Mn1 S2 in R-3m, +3.6% biaxial strain in the (0001) plane, other dimensions held by HSE06 -> net magnetic moment 1.00 μB per atom
Ga2 Mg1 O3 Se1 in P1 by MS-PBEl -> formation energy -1.68 eV per atom
Ca2Cu2PAs in P-6m2, -0.8% uniaxial strain along [1-100] by MACE-MPA-0 (machine-learned potential) (remark: without LO-TO splitting) -> highest zone-center phonon frequency 256 cm⁻¹
Hg3 S3 Se1 Zn1 in P3m1, on the lattice of Cd3ZnS3Se by HSE06 -> calculated smallest direct gap 0.537 eV
As1 Ga2 In2 P2 Sb1 in P2 by SevenNet-l3i5 (machine-learned potential) (remark: without LO-TO splitting) -> highest zone-center phonon frequency 311 cm⁻¹
Cu2 Ga1 Ge3 in P-4m2 by r²SCAN+rVV10 -> volume 16.4 Å³ per atom
KLi2P in R-3m by PBEsol -> volume 21.6 Å³ per atom
Mg1 S2 Se2 Zn3 in Cmm2 by GLLB-SC -> calculated band gap 3.22 eV
As2 Ga3 P1 in I-4m2 by WC -> volume 22.2 Å³ per atom
P1 Pd1 Ti1 in P-62m, on the lattice of ScPdP by r²SCAN+rVV10 -> density of states within about 0.2 eV of the Fermi level 0.899 states/eV per atom
Sc3OsRuAu in I4/mmm by r2SCAN -> formation energy -0.71 eV per atom
IrCu2Al4 in Cmmm by PBEsol -> density of states within about 0.2 eV of the Fermi level 0.238 states/eV per atom, shear modulus (Hill average) 88.04 GPa, Young's modulus (Hill average) 220.2 GPa, Poisson's ratio (Hill average) 0.251, longitudinal speed of sound in a polycrystal 6.102 km/s, transverse speed of sound in a polycrystal 3.519 km/s